Calculated properties

With DFT (PBEsol), we obtain for the Co8Si(110) surface (space group I4/mmm) (20.8 Å thick film) a calculated band-gap energy of 0.00 eV.
With HSEsol, we obtain for the (100) surface of KAgSe (space group P4/nmm) (13.3 Å film) a calculated band-gap energy of 1.35 eV.